Calculated properties

Q: What does GGA-PBEsol give for the tin titanium oxide SnTiO₃ in Amm2?
A: The lowest optical phonon at the zone centre (negative if imaginary) is -54.27 cm⁻¹, the mean electronic relative permittivity is 7.685 and the long-wavelength refractive index (mean over directions) is 2.772.

Q: What does MACE-MPA-0 (machine-learned potential) give for AlKLuO₆Ta in P4mm?
A: The lowest optical phonon at the zone centre (negative if imaginary) is -78.57 cm⁻¹.

Task: estimate the r²SCAN result for the gallium aluminum phosphide GaAlP₂ in P4̄m2 (under an applied pressure of 1.5 GPa).
Answer: lowest optical phonon at the zone centre (negative if imaginary) 128.8 cm⁻¹

Q: What does PET-MAD-S 1.6 (machine-learned potential) give for antiperovskite Sc3InN in Pm-3m (-4.5% biaxial strain in the (001) plane)?
A: The lowest optical phonon at the zone centre (negative if imaginary) is 160.8 cm⁻¹.

Q: What does PET-OMAD-S+D3(BJ) (machine-learned potential) give for the cadmium zinc selenide CdZnSe₂ in R3m (+3% equibiaxial strain in (0001), other strain components zero)?
A: The lowest optical phonon at the zone centre (negative if imaginary) is 43.71 cm⁻¹.

Q: What does r²SCAN give for the potassium nickel selenide KNi₂Se₂ in I4/mmm?
A: The lowest optical phonon at the zone centre (negative if imaginary) is -27.51 cm⁻¹.

Q: What does Tersoff (force field) give for Ge3Si5 in Amm2?
A: The lowest optical phonon at the zone centre (negative if imaginary) is 124.0 cm⁻¹.

Q: What does GGA-PBE give for a two-dimensional crystal of indium aluminum oxide InAlO₃?
A: The lowest optical phonon at the zone centre (negative if imaginary) is -25.40 cm⁻¹.

Q: What does GGA-PBEsol give for cubic perovskite BaMoO₃ in Pm3̄m (+3% equibiaxial strain in (110), other strain components zero)?
A: The lowest optical phonon at the zone centre (negative if imaginary) is 108.3 cm⁻¹.

Task: estimate the rigid-ion Morse (force field) result for the magnesium zinc oxide Mg₂Zn₃O₅ in Imm2.
Answer: lowest optical phonon at the zone centre (negative if imaginary) 75.08 cm⁻¹

Q: What does r²SCAN+D4 give for CdMg₃S₃Se₃Zn₂ in P31m (under uniaxial strain of +2.4% in the [0001] direction)?
A: The lowest optical phonon at the zone centre (negative if imaginary) is 65.66 cm⁻¹, the mean electronic relative permittivity is 4.927 and the long-wavelength refractive index (mean over directions) is 2.220.

Q: What does PET-OMat-S (machine-learned potential) give for the yttrium scandium indium nitride Y₃Sc₃InN₇ in R3m?
A: The lowest optical phonon at the zone centre (negative if imaginary) is 65.39 cm⁻¹.

Task: estimate the LDA result for a two-dimensional crystal of molybdenum ditelluride (+1% in-plane biaxial strain).
Answer: lowest optical phonon at the zone centre (negative if imaginary) 119.1 cm⁻¹

Q: What does SevenNet-l3i5 (machine-learned potential) give for CSe₆Sn₂ in C222 (remark: doubtful: it relaxed to a cell whose proportions differ from the given one's by over 8%)?
A: The lowest optical phonon at the zone centre (negative if imaginary) is -29.75 cm⁻¹.

Q: What does GGA-PBE give for a sheet of NbSe2?
A: The lowest optical phonon at the zone centre (negative if imaginary) is 123.5 cm⁻¹.

Task: estimate the GGA-PBEsol result for AlB₂GaN₄ in Amm2 (under uniaxial strain of -2% in the [001] direction).
Answer: lowest optical phonon at the zone centre (negative if imaginary) 201.2 cm⁻¹, mean electronic relative permittivity 5.118 and long-wavelength refractive index (mean over directions) 2.262

Q: What does PBE+D3(BJ) give for L1₀-ordered AgAu?
A: The lowest optical phonon at the zone centre (negative if imaginary) is 101.9 cm⁻¹.

Task: estimate the MACE-MPA-0 (machine-learned potential) result for TiTeO4 in Cmmm.
Answer: lowest optical phonon at the zone centre (negative if imaginary) -279.1 cm⁻¹

Task: estimate the SevenNet-0 (machine-learned potential) result for the lithium tantalum niobium oxide Li₃TaNb₂O₉ in Cmmm.
Answer: lowest optical phonon at the zone centre (negative if imaginary) -249.2 cm⁻¹

Q: What does PET-OMAD-S (machine-learned potential) give for B₂InN₄Y in Pmm2?
A: The lowest optical phonon at the zone centre (negative if imaginary) is -191.6 cm⁻¹.

Task: estimate the GGA-PBE result for the copper zinc zirconium selenide Cu₂ZnZrSe₄ in I4̄2m.
Answer: lowest optical phonon at the zone centre (negative if imaginary) 37.44 cm⁻¹

Q: What does MACE-MPA-0+D3(BJ) (machine-learned potential) give for wurtzite GaN in P63mc (+1.5% biaxial strain in the (11-20) plane)?
A: The lowest optical phonon at the zone centre (negative if imaginary) is 134.0 cm⁻¹.

Task: estimate the GGA-PBEsol result for ScRh3C in Pm-3m.
Answer: lowest optical phonon at the zone centre (negative if imaginary) 131.1 cm⁻¹

Task: estimate the LDA result for Pd₂Ga intermetallic in P6̄2m.
Answer: lowest optical phonon at the zone centre (negative if imaginary) 75.55 cm⁻¹